Computed values

Compound	System	Theory	Remark	Result
a-Si3N4 slab terminated by NH2 (4.3 nm⁻²) and NH (4.3 nm⁻²)	(dimethylamino)dimethyl(3,3,3-trifluoropropyl)silane adsorbed, simulation cell cross-section 1.16 nm²	transition-state theory on optB88-vdW//r2SCAN+rVV10	not checked against measurements; one patch of a glass that a learned potential made; the slab has a lower form	molecular desorption activation energy from the local Arrhenius slope at 250 °C 0.95 eV; common logarithm of k_des in s⁻¹ for the molecularly adsorbed species leaving intact at 150 °C 7.4; common logarithm of k_des in s⁻¹ for the molecularly adsorbed species leaving intact at 250 °C 9.6; common logarithm of k_des in s⁻¹ for the molecularly adsorbed species leaving intact at 350 °C 11.1; common logarithm of k_des in s⁻¹ for the molecularly adsorbed species leaving intact at 450 °C 12.1
pristine Cu(111)	phenylphosphonic acid adsorbed, simulation cell cross-section 0.88 nm²	transition-state theory on r2SCAN+rVV10	-	molecular desorption activation energy from the local Arrhenius slope at 250 °C 1.37 eV; log10(ν_des / s⁻¹) for desorption of the intact molecule at 250 °C 18.0; common logarithm of k_des in s⁻¹ for the molecularly adsorbed species leaving intact at 150 °C 1.6; common logarithm of k_des in s⁻¹ for the molecularly adsorbed species leaving intact at 250 °C 4.8; common logarithm of k_des in s⁻¹ for the molecularly adsorbed species leaving intact at 350 °C 6.9; common logarithm of k_des in s⁻¹ for the molecularly adsorbed species leaving intact at 450 °C 8.4
OH-terminated amorphous SiO2 (4.1 OH nm⁻²)	TiCl4 adsorbed on a full inhibitor layer of bis(dimethylamino)dimethylsilane (bound by SiMe2(NMe2)2 + H* → SiC4H12N* + C2H7N; 2.1 per nm²), less one molecule per cell,, simulation cell cross-section 1.45 nm²	transition-state theory on optB88-vdW//r2SCAN+rVV10	not checked against measurements; one patch of a glass that a learned potential made; the reference layer relaxed to a lower form; the slab has a lower form; with estimated vibrations	molecular desorption activation energy from the local Arrhenius slope at 250 °C 0.52 eV; common logarithm of k_des in s⁻¹ for the molecularly adsorbed species leaving intact at 150 °C 10.8; common logarithm of k_des in s⁻¹ for the molecularly adsorbed species leaving intact at 250 °C 12.0; common logarithm of k_des in s⁻¹ for the molecularly adsorbed species leaving intact at 350 °C 12.8
F-terminated amorphous Al2O3 (7.2 F nm⁻²)	(dimethylamino)trimethylsilane adsorbed, simulation cell cross-section 1.11 nm²	transition-state theory on HSE06-D3(BJ)//r2SCAN+rVV10	not checked against measurements; one patch of a glass that a learned potential made; the slab has a lower form	molecular desorption activation energy from the local Arrhenius slope at 250 °C 1.76 eV; common logarithm of k_des in s⁻¹ for the molecularly adsorbed species leaving intact at 150 °C -1.1; common logarithm of k_des in s⁻¹ for the molecularly adsorbed species leaving intact at 250 °C 2.9; common logarithm of k_des in s⁻¹ for the molecularly adsorbed species leaving intact at 350 °C 5.6; common logarithm of k_des in s⁻¹ for the molecularly adsorbed species leaving intact at 450 °C 7.5